Calculated properties

[PET-OMAD-S (machine-learned potential)] rhombohedral potassium zinc bismuth arsenide (K4ZnBiAs) (space group R3m), -0.5% (10-10) biaxial strain (remark: without LO-TO splitting): highest zone-center phonon frequency = 304 cm-1